Computed values

Crystal  Symmetry  Theory  Direct exciton binding energy including phonon screening [eV]  Radius of the direct exciton with lattice screening [Å]
BaCdS₂  Pnma  Pollmann-Büttner model on r2SCAN, with the ions' screening  0.0351  14.9